{"formula": "cross-layer V_Se–V_Se divacancy in free-standing monolayer 1T-HfSe2", "xc": "rev-vdW-DF2", "remark": "depends on the cell's size; not checked against measurements", "association energy (neutral defects, positive = bound) [eV]": -0.68}
{"formula": "reaction SiH3Cl(g) + SiH4(g) → Si2H6(g) + HCl(g)", "xc": "transition-state theory with Eckart tunneling on r2SCAN-D4//ωB97X-D3(BJ)", "remark": "not checked against measurements", "log10(k_∞/cm³ molecule⁻¹ s⁻¹) at 100 °C": -42.9, "log10(k_∞/cm³ molecule⁻¹ s⁻¹) at 200 °C": -36.4, "log10(k_∞/cm³ molecule⁻¹ s⁻¹) at 300 °C": -32.1, "log10(k_∞/cm³ molecule⁻¹ s⁻¹) at 400 °C": -29.0}
{"formula": "reaction MoF6* + SiH3* → MoF5* + SiH3F* on Si-terminated hexagonal MoSi2(10-11)", "xc": "harmonic transition-state theory on RPBE//rev-vdW-DF2", "remark": "the surface itself rearranges; only an estimate, as no saddle converged; further bonds break past the saddle", "log10 of the forward reaction rate per site in s⁻¹ at unit coverages and 200 °C": -6.6, "log10 of the forward reaction rate per site in s⁻¹ at unit coverages and 300 °C": -3.2, "log10 of the forward reaction rate per site in s⁻¹ at unit coverages and 400 °C": -0.9, "300 °C reverse rate constant per site at unit coverages, log10(k/s⁻¹)": -4.1}
{"formula": "bare Au(111)", "case": "ordered monolayer of the thiol C11H24S (R-SH → RS* + ½ H2, R = undecyl)", "xc": "BEEF-vdW on rev-vdW-DF2 geometries", "remark": "not checked against measurements; without the metal adatoms that real thiolates bind; without the herringbone reconstruction; a small difference, which magnifies errors", "ΔE per added molecule (3.92 → 4.58 molecules/nm², ΔE < 0 favorable) [eV]": -1.2, "ΔE per added molecule (4.58 → 5.49 molecules/nm², ΔE < 0 favorable) [eV]": 1.5}